Crystal, Space group, Case, Functional, Result, measured
SrAu2SnS4, I222, -, G0W0 with spin-orbit coupling, calculated band gap Eg 2.17 eV, -
Zr2GaC, P63/mmc, dilute Au solute, DFT-r2SCAN, Ga-site substitutional solution enthalpy of Au -0.31 eV; E_sol(Au_Ga) at the solubility limit 0.40 eV; ΔV per Au-for-Ga substitution 0.8 Å^3, -
In4Se3S2, P3m1, -, r2SCAN+rVV10, surface area fraction of the dominant form on the equilibrium crystal shape 67 %; elongation of the Wulff shape 1, -
SrNi2(PO4)2, P-1, -, r2SCAN+U, theoretical density 4.37 g/cm3; energy relative to the most stable decomposition products -6 meV atom⁻¹, -
GdCo4Sn6, I-42m, -, DFT-r2SCAN, calculated band gap Eg 0.00 eV, -
TlMoF4, C2/c, -, r2SCAN+U, maximum local magnetic moment 1.71 Bohr magnetons; saturation magnetic polarisation Js 0.00 T; E(lowest non-FM order) − E(FM) -4 meV per magnetic atom, -
full-Heusler Co2FeGa, -, -, "r2SCAN, from the Fermi surface", average plasma frequency ωp 5.96 eV, -
As4Te3Se3, Cm, -, DFT-HSE06, calculated smallest direct gap 0.57 eV; calculated E_gap with SO coupling 0.42 eV, "As2Se1.5Te1.5 (alloy, amorphous): optical gap 0.94 eV (optical absorption edge)"
LiMoN2, R3m, "(0001) surface, slab: large", DFT-r2SCAN, DFT-r2SCAN OH adsorption energy -0.614 eV, -
Sr16GaRh7Ta8O48, I4/m, -, r2SCANh, ΔHf -2.81 eV/atom, -
KBaVO4, Pnma, -, DFT-r2SCAN, ΔHf -2.88 eV/atom, -
LuNi4B, P6/mmm, -, r2SCAN+rVV10, ΔHf -0.49 eV/atom, -
LiPd7, Fm-3m, -, DFT-r2SCAN, incompressibility 161 GPa, -
CaCr4C4, I4/m, (110) facet, r2SCAN+rVV10, γ_surf 2.11 J/m^2, -
Cd4ZnTe5, I-4, -, r2SCAN+rVV10, ΔHf -0.52 eV/atom, -
Ti2IrGa3, P6_3/mmc, (10-10) facet, the study of adsorption in HSE06 (starting from r2SCAN's structures), hybrid-DFT (HSE06) adsorption energy for *Cl -2.018 eV, -
Li3AlSiO5, Pna2_1, -, DFT-r2SCAN, shear modulus G 58 GPa; tensile modulus 142 GPa, -
Cr2TiO8, C2/m, -, r2SCAN+rVV10, V/N 13.0 Å³ per atom, -
AlVO3, R3c, -, DFT-HSE06, calculated band gap Eg 2.94 eV, -
AgZnInTe3, Cm, -, DFT-r2SCAN, theoretical density 5.77 g/cm3; energy relative to the most stable decomposition products 14 meV atom⁻¹; atomization energy per atom 2.68 eV/atom, -
stannite CuZn2InS4, -, -, DFT-r2SCAN, hydrogenic donor binding energy 26.1 meV; aB* of a hydrogen-like donor 28.8 angstrom; static dielectric constant for point-charge screening 9.6, -
Tb5Ni2Bi, I4/mcm, -, DFT-r2SCAN, incompressibility 63 GPa, -
SrTa2O6, Pnma, "element: O, face: (1 0 1)", DFT-r2SCAN, formation energy of a surface O vacancy 5.31 eV, -
LuAlO3 (LuAP), Pnma, -, r2SCAN+D4, magnetization M 0.00 μ_B/atom, -
FeCo5, Cmmm, -, DFT-r2SCAN, incompressibility 204 GPa, -
Sc3Si, P4_2/n, -, DFT-r2SCAN, ΔHf -0.50 eV/atom, -
ScNi3As2, C2/m, -, DFT (LDA), shear modulus G 64 GPa; tensile modulus 171 GPa, -
NiPtO2, R-3m, (11-20) facet, DFT-r2SCAN, workfunction 4.73 eV, -
Zn2V4O9, P-1, -, r2SCAN+U, magnetization M 0.40 μ_B/atom, -
tetragonal double perovskite Sr2CaWO6, -, -, r2SCAN+rVV10, magnetization M 0.00 μ_B/atom, -
L12 Ni3Pt, -, (111) facet, DFT-r2SCAN, H2O adsorption energy ΔE_ads in the molecular state from r2SCAN -0.43 eV, -
Al5Sb3Te3, Cm, -, r2SCAN+rVV10, ΔHf -0.35 eV/atom, -